Calculated properties

Within r2SCAN+U, Mn3Fe2VO8 [R3m] is found to have a calculated smallest direct band-gap energy Eg,dir of 1.15 eV. Within vdW-DF-cx, AsTe [P2_1/m] is found to have a formation energy from the elements of 0.02 eV/atom.